DFT results

Compound	Symmetry	Case	Functional	Minimum Al–Al nearest-neighbor distance [Å]	Smallest separation between any aluminum atom and its nearest zirconium neighbour [Å]	Minimum Zr–Zr nearest-neighbor distance [Å]
AlZr3	Pm-3m	Al lattice sites left vacant at random, 5.8 per 100 lattice sites, or 23% of the Al sites	PBEsol	4.28	3.00	2.97